Simulation summary

Within DFT (LDA), orthorhombic TiSiO4 (Cmmm) (uniaxial strain ε = +2% along [001]) is found to have a strain-induced change in total energy of 5.049 meV per atom and a uniaxial stress (+ tensile, − compressive) of 8.971 GPa.

monoclinic ordered Sn0.0625Si0.4375Ge0.5 (Cm) (biaxially strained by +2.4% in the (100) plane, cell otherwise fixed) was studied in DFT-PBE (remark: doubtful), where its strain-induced change in total energy equals 13.69 meV per atom.

tetragonal potassium iron arsenide (KFe2As2) (I4/mmm) (uniaxial strain ε = -3% along [110]) was studied in MACE-MPA-0 (machine-learned potential), where its strain-induced change in total energy equals 5.496 meV per atom and its uniaxial stress (+ tensile, − compressive) equals -2.962 GPa.

trigonal ordered Hg0.5Zn0.5Se0.5Te0.5 (P3m1) (under biaxial strain of -1.5% in the (11-20) plane) was studied in PET-OMat-S (machine-learned potential), where its strain-induced change in total energy equals 3.046 meV per atom and its half-trace of the in-plane stress tensor (compression negative) equals -1.085 GPa.